Computed values

## CoPd2Ni (Pmm2)
GGA-PBEsol results
density of states within about 0.2 eV of the Fermi energy: 1.067 states/eV per atom
Fermi-surface average of v_F: 2.961 10⁵ m/s
spin polarisation near the Fermi level: -72.48 %
maximum spin magnetic moment on a single atom: 1.933 Bohr magnetons